Simulation summary

Pnma Ca$_2$Ge (100) on Pnma TlAgTe (001), coincidence cell 2
functional: r2SCAN+rVV10
interfacial work of separation: 1.29 J/m^2
minimum interfacial distance: 2.63 Å
dipole potential step across the interface: -1.31 eV

Fm-3m SrF2(110) on Fm-3m CaS(100)
functional: r2SCAN+rVV10
interfacial work of separation: 0.859 J/m^2
minimum interfacial distance: 2.43 Å
dipole potential step across the interface: -1.87 eV

P$\bar{3}$m1 BaMg$_2$Sb$_2$ (0001)/Fd$\bar{3}$m Ge (111)
functional: r2SCAN+rVV10 with HSE06 band edges
VBO (BaMg$_2$Sb$_2$ relative to Ge): -0.177 eV
CBO (BaMg$_2$Sb$_2$ relative to Ge): 0.318 eV

P63/mmc Ta4AlC3(0001) on R-3c Ga2O3(0001)
functional: r2SCAN+rVV10
remark: this method failed a lab check: work of separation
interfacial work of separation: 2.17 J/m^2

Sb(0001) on NaTaO3(120) (orthorhombic perovskite structure)
functional: r2SCAN+rVV10
interfacial distance: 2.51 Å

CdW on amorphous HfSiO4
functional: r2SCAN
remark: a learned potential made the glass
Φ$_m$ of the separated electrode: 3.88 eV
W$_{sep}$ (unrelaxed): 0.443 J/m^2

Pt (111) deposited on TeO$_2$ (100)
functional: r2SCAN+rVV10
remark: this method failed a lab check: a work of adhesion's change between two substrates
interfacial work of separation: 0.890 J/m^2
adhesion work (no more than twice the surface energy of the metal): 0.890 J/m^2
θ$_c$: 125 °

NiGe/AlGaAs$_2$ (110) stack
functional: r2SCAN
γ$_{int}$: 1.19 J/m^2

FeCo$_3$Ge in Cmcm, #63
functional: r2SCAN
max. atomic moment: 3.02 μ_B
magnetization: 1.538 T
magnitude of the spin polarisation of the Fermi-level density of states: 37 %
energetic preference for ferromagnetism over the lowest-lying alternative ordering: 111 meV per magnetic atom

P6$_3$/mmc WB$_2$ (0001) on I$\bar{4}$2m Cu$_2$CdSnTe$_4$ (001)
functional: r2SCAN+rVV10
minimum interfacial distance: 2.61 Å
dipole potential step across the interface: 0.601 eV

Fm$\bar{3}$m SrO (100)/R$\bar{3}$m CdCN$_2$ (01$\bar{1}$2), coincidence cell 2
functional: r2SCAN+rVV10 with HSE06 band edges
VBO (SrO relative to CdCN$_2$): -0.210 eV
CBO (SrO relative to CdCN$_2$): 0.968 eV

Mo$_2$Si in I4/mcm, #140
functional: r2SCAN
bulk modulus: 260 GPa

Pnma MoO3(100) on P31c Si3N4(10-10)
functional: r2SCAN+rVV10
interfacial work of separation: 1.21 J/m^2
minimum interfacial distance: 1.63 Å
dipole potential step across the interface: 0.888 eV

P63/mmc Re(10-10) on Pa-3 PtAs2(100)
functional: r2SCAN+rVV10 with HSE06 band edges
remark: this method failed a lab check: a barrier's change between two metals on one substrate
Φ$_{Bn}$: 0.304 eV

Pm$\bar{3}$m ScF$_3$ (100) on P6$_3$/mmc WSe$_2$ (0001), coincidence cell 2
functional: r2SCAN+rVV10
interfacial work of separation: 0.113 J/m^2
minimum interfacial distance: 2.98 Å
dipole potential step across the interface: -0.361 eV

Fddd TiSi$_2$ (001) on P4/nmm PrSF (001)
functional: r2SCAN+rVV10
remark: this method failed a lab check: work of separation
interfacial work of separation: 1.18 J/m^2

Fm$\bar{3}$m Th (111) on P6/mmm ThNi$_2$ (0001)
functional: r2SCAN+rVV10
interfacial work of separation: 4.04 J/m^2
minimum interfacial distance: 2.68 Å
work function difference (Th minus ThNi$_2$): -0.925 eV

Fm$\bar{3}$m Cu (100) on Pm$\bar{3}$m SrTiO$_3$ (100), coincidence cell 2
functional: r2SCAN+rVV10
remark: this method failed a lab check: work of separation
interfacial work of separation: 1.19 J/m^2

PaAu$_3$ in Fm$\bar{3}$m, #225, (211)-oriented surface
functional: r2SCAN
WF: 3.81 eV

C2/c SrSiO3(10-1) on P21/c TaON(111)
functional: r2SCAN+rVV10 with HSE06 band edges
VBO (SrSiO$_3$ relative to TaON): -1.70 eV
CBO (SrSiO$_3$ relative to TaON): 1.68 eV

P4/mmm MnIr (112) on Pmmn Ag$_3$Sn (100)
functional: r2SCAN+rVV10
interfacial work of separation: 2.78 J/m^2
minimum interfacial distance: 2.63 Å
work function difference (MnIr minus Ag$_3$Sn): -0.191 eV

P$\bar{3}$m1 AgScSe$_2$ (0001)/P$\bar{3}$m1 SrMg$_2$As$_2$ (0001), coincidence cell 2
functional: r2SCAN+rVV10 with HSE06 band edges
VBO (AgScSe$_2$ relative to SrMg$_2$As$_2$): 0.0318 eV
CBO (AgScSe$_2$ relative to SrMg$_2$As$_2$): -0.476 eV

Fm$\bar{3}$m Li$_2$S (111) on Fm$\bar{3}$m K$_2$O (111)
functional: r2SCAN+rVV10
interfacial work of separation: 0.548 J/m^2
minimum interfacial distance: 1.78 Å
dipole potential step across the interface: 0.980 eV

amorphous Ge0.5Nb0.5O1.93N0.21 on 4H-SiC
functional: r2SCAN with hybrid band edges
remark: a learned potential made the glass
valence band offset (barrier for holes): 2.19 eV

P4/mmm MnPt (001) on P4/mmm BaNb$_4$O$_6$ (001)
functional: r2SCAN+rVV10
interfacial work of separation: 2.12 J/m^2
minimum interfacial distance: 2.08 Å
work function difference (MnPt minus BaNb$_4$O$_6$): 1.07 eV

Fm-3m Fe3Si(111) on P63mc InN(10-10)
functional: r2SCAN+rVV10
minimum interfacial distance: 1.88 Å
dipole potential step across the interface: -0.0587 eV

Fm$\bar{3}$m Pb (111) on a Fm$\bar{3}$m SrS (100) substrate
functional: r2SCAN+rVV10 with HSE06 band edges
remark: this method failed a lab check: a barrier's change between two metals on one substrate
Φ$_{Bn}$: 1.03 eV
Φ$_{Bp}$: 2.38 eV

I$\bar{4}$3d Sc$_4$C$_3$ (110) on F$\bar{4}$3m SiC (110)
functional: r2SCAN+rVV10
interfacial work of separation: 3.31 J/m^2
minimum interfacial distance: 1.78 Å
dipole potential step across the interface: -2.24 eV

Mo$_9$Ni$_7$P$_6$ in P$\bar{1}$, #2
functional: r2SCAN
work of adhesion W$_{ad}$ on Zn(0001) (r2SCAN): 3.22 J/m^2
wetting ratio with the zinc (0001) surface calculated using the r²SCAN meta-GGA: 4.131

Cmcm CaPtO$_3$ (010) on C222$_1$ Y$_3$TaO$_7$ (110)
functional: r2SCAN+rVV10
interfacial work of separation: 2.03 J/m^2
minimum interfacial distance: 2.04 Å
dipole potential step across the interface: 1.05 eV

P63/mmc Ti3SiC2(0001) on I4/mcm TiSb2(112), fit 2
functional: r2SCAN+rVV10
interfacial work of separation: 3.16 J/m^2
minimum interfacial distance: 2.70 Å
work function difference (Ti$_3$SiC$_2$ minus TiSb$_2$): 0.302 eV

F-43m BeS(110) on Immm K2PtS2(001), fit 3
functional: r2SCAN+rVV10
interfacial work of separation: 0.258 J/m^2
minimum interfacial distance: 3.27 Å
dipole potential step across the interface: 1.36 eV